## SrCaPBr (P4/mmm, No. 123), (110) slab, film thickness 9.2 Å
DFT-PBE results
VBM depth below vacuum: 2.82 eV

## Ag2ReTcO8 (silver rhenium technetium oxide) (I-4, No. 82)
DFT-r2SCAN results
remark: doubtful
hole effective mass (harmonic mean over directions): 2.225 mₑ